r2SCAN+D3(BJ) run on Ta2MgN4 (Cmcm), V_{Ta}⁰ center, periodic cell with 42 atoms (remark: doubtful: the moment doesn't fit the electron count, so bands are partly filled on this k-mesh) finished: net spin moment of the cell = 4.222 μB, largest spin moment on one atom = 1.287 μB
HLE16 run on RaB2SnO6 (R-3), V_{Ra}⁰ center, periodic cell with 40 atoms finished: net spin moment of the cell = 2 μB, largest spin moment on one atom = 0.182 μB
MS-B86bl run on V2O5 (C2/m), N_{O} center (3-fold site), 1 out of 20 finished: net spin moment of the cell = 1 μB, largest spin moment on one atom = 0.564 μB
BLYP+U run on CoHgC4N4Se4 (I-4), B_{C} center, B doping level: 25% finished: net spin moment of the cell = 4 μB, largest spin moment on one atom = 2.795 μB
r²SCAN run on CuGaSiO4 (I212121), neutral F interstitial, 28-atom cell finished: net spin moment of the cell = 1 μB, largest spin moment on one atom = 0.355 μB
HSE06 run on Ni2CoFeB2 (Cm), Ir_{Co} center, 1 out of 6 (remark: doubtful) finished: net spin moment of the cell = 30.14 μB
PBEsol run on GaSe, As_{Se} center in a sheet, 1 out of 18 finished: net spin moment of the cell = 1 μB, largest spin moment on one atom = 0.160 μB
vdW-DF2 run on TaOCl2Br (C2/m), V_{Br}⁰ center, periodic cell with 30 atoms finished: net spin moment of the cell = 1 μB, largest spin moment on one atom = 0.319 μB
HISS run on LaNiO3 (Imma), neutral La vacancy, 40-atom cell finished: net spin moment of the cell = 5 μB, largest spin moment on one atom = 1.202 μB
LDA run on Ca2Sb2O7 (Fd-3m), Ca_{Sb}⁰ center, periodic cell with 44 atoms (remark: doubtful: a missing or small moment may come from starting with too little spin, or none) finished: net spin moment of the cell = 0.000 μB, largest spin moment on one atom = 0.000 μB
HSE06 run on SnTlBr3 (R3c), Hg_{Tl} center, 1 out of 6 (remark: doubtful) finished: net spin moment of the cell = 0.500 μB, largest spin moment on one atom = 0.058 μB
DD-RSH-CAM run on HfPbK2Se4 (P2/m), Ta_{Hf} center, 1 out of 4 finished: net spin moment of the cell = 1 μB, largest spin moment on one atom = 0.714 μB
LDA run on ordered Rb1.5K0.5NaBi (P3m1), Te_{Bi} center (site 1 of 2), 1 out of 8 (remark: doubtful) finished: net spin moment of the cell = 0.000 μB, largest spin moment on one atom = 0.000 μB
PBEsol run on HgKC3N3S3 (P2_1/m), B_{C} center (site 3 of 3), 1 out of 12 finished: net spin moment of the cell = 1 μB, largest spin moment on one atom = 0.265 μB
AM05 run on InLaO3 (P6_3/mmc), Ba_{La} center, 1 out of 6 finished: net spin moment of the cell = 0.993 μB, largest spin moment on one atom = 0.083 μB
SCAN+rVV10 run on stishovite (SiO2) (P42/mnm), Ir substituting for Si, 1 in 16 finished: net spin moment of the cell = 1 μB, largest spin moment on one atom = 0.659 μB